DFT results

Crystal & Symmetry & Theory & Remark & Formation energy from the elements [eV atom⁻¹] \\
\hline
CuGePS & R3m & HSE06 & - & -0.30 \\
Mg3Ir2PdIn3 & P-62m & LDA & - & -0.35 \\
PdAl2 & Fm-3m & r2SCAN & - & -0.64 \\
Ba2Y2O5 & Ima2 & PBEsol & - & -3.16 \\
Zr4Sc2C3 & C2/m & r²SCAN+rVV10 & - & -0.72 \\
KRhO2 & R3m & r2SCAN & - & -1.28 \\
RhCu2Al & F-43m & HSE06 & - & -0.47 \\
CdSc2Ag & P4/mmm & HSE06 & - & -0.32 \\
ordered Hg0.25Zn0.75Te & R3m & PBEsol & - & -0.32 \\
V3S5Se & Cm & r²SCAN+rVV10 & - & -1.05 \\
PdPt3S8 & P-3m1 & SevenNet-0 (machine-learned potential) & doubtful: it includes the strain energy of another functional's geometry & -0.28 \\
CaZn2O3 & P63mc & LDA & doubtful: it includes the strain energy of another functional's geometry & -2.19 \\